wurtzite AlN, Ca-Ca pair (Ca_Al–Ca_Al), charge 0, spin 1, about C1 symmetry, nucleus: Al with 4 N at 1.85 to 1.95 Å, 4.93 Å from the atom with the most spin by HSE06 (remark: the isotropic part lacks core polarization) => principal ²⁷Al hyperfine value (smallest in size) -9.29 MHz, principal ²⁷Al hyperfine value (middle in size) -10.5 MHz, principal ²⁷Al hyperfine value (largest in size) -10.8 MHz
thermal atomic layer deposition of ScSi on the Sc/Si-terminated ScSi(010) surface (axes c < a < b) using ScBr3, followed by SiCl4 and then H2, doses: 10 Pa for 2 s then 100 Pa for 10 s then 100 Pa for 10 s, with 5 s purges by a mean-field microkinetic model on r2SCAN+rVV10//rev-vdW-DF2 (worse than guessing on published processes) (remark: this model missed its lab check; the model has no silicide that is richer in Si; saturation is unsure, as dense layers rebuild the surface; no growth of ScSi, with solid ScCl3 favoured; that may be false, as this functional puts deposition too far uphill) => net Sc growth per cycle (100 °C) 0.00 atoms/nm², net Sc growth per cycle (200 °C) 0.00 atoms/nm², net Sc growth per cycle (300 °C) 0.00 atoms/nm²